Calculated properties

crystal; space group; case; method; remark; total formation energy of the relaxed residual defects [eV]
BN; No. 216; PKA on the B sublattice, one simulation of a primary knock-on atom with 4 bonds to nitrogen, 0 K cell of 184 atoms, launched with 39.1 eV roughly 3° off [111] and 3° from head-on toward a bonded neighbor, launch line passing 0.1 Å from the nitrogen atom 1.6 Å ahead; RPBE on r2SCAN geometries; not checked against measurements; 14.38